{"formula": "Cu2GeTe3", "sg": "Imm2", "xc": "DFT-PBE", "mean density of states in a window of roughly ±0.2 eV centred on EF [states/eV per atom]": 0.177}
{"formula": "SnSiTe", "case": "2D sheet", "xc": "DFT (LDA)", "mean density of states in a window of roughly ±0.2 eV centred on EF [states/eV per atom]": 0.422}
{"formula": "FeNi2", "sg": "Fd-3m", "xc": "DFT (LDA)", "mean density of states in a window of roughly ±0.2 eV centred on EF [states/eV per atom]": 1.323, "degree of spin polarisation around EF [%]": -60.60, "largest local magnetic moment (spin contribution) [Bohr magnetons]": 2.683, "relative energy E_rel (reference: Cmmm structure) [meV per atom]": 208.1}
{"formula": "LiCu2VF7", "sg": "C2/c", "xc": "PBE+U", "largest local magnetic moment (spin contribution) [Bohr magnetons]": 1.880}
{"formula": "WMo4", "sg": "I4/m", "case": "+1.5% biaxial strain in the (100) plane, other dimensions held", "xc": "EAM (force field)", "energy difference ΔE with respect to the unstrained lattice [meV per atom]": 14.20, "direction-averaged in-plane stress σip (positive for tension) [GPa]": 9.300}
{"formula": "SrCaAsI", "sg": "Pmm2", "case": "+0.5% biaxial strain in the (001) plane", "xc": "DFT-PBEsol", "electron effective mass m* [m_0]": 0.27}
{"formula": "KInPI", "sg": "R3m", "xc": "DFT-PBEsol", "density [g/cm^3]": 4.308, "mean nearest-neighbour (NN) spacing [angstrom]": 2.965, "cell parameter a [angstrom]": 4.168, "lattice parameter c [angstrom]": 23.97, "mean K-site bond distance (CN = 6) [angstrom]": 3.364}
{"formula": "PbSnSeTe", "sg": "P4/mmm", "case": "+3% biaxial strain in the (001) plane, other dimensions held", "xc": "DFT-PBE", "mean nearest-neighbour (NN) spacing [angstrom]": 3.151, "d_min(Te–first shell) [angstrom]": 3.151, "largest Te–ligand distance in the first coordination shell [angstrom]": 3.264}
{"formula": "γ′-Fe4C", "sg": "Pm-3m", "case": "+2.4% uniaxial strain along [110]", "xc": "PET-OMat-S (machine-learned potential)", "volume [Å³/atom]": 10.7}
{"formula": "hcp Ag", "sg": "P63/mmc", "xc": "SCC-DFTB (tight binding)", "mean density of states in a window of roughly ±0.2 eV centred on EF [states/eV per atom]": 0.351, "average Fermi velocity [10⁵ m/s]": 11.26}
{"formula": "ScInN2", "sg": "C2/m", "xc": "MACE-MPA-0 (machine-learned potential)", "volume [Å³/atom]": 12.2}
{"formula": "GaAl6NAs6", "sg": "Imm2", "xc": "PBE+D3", "remark": "doubtful: it includes the strain energy of another functional's geometry", "formation energy from the elements [eV/atom]": -0.45}